{"compound": "MoCo2B2", "space_group": "I4/mmm", "method": "DFT (PBEsol)", "resistivity ρ at 300 K [μΩ cm]": 18}
{"compound": "Mn4Co3Ni", "space_group": "P4/mmm", "method": "LDA (VWN)", "calculated band gap E_g [eV]": 0.0}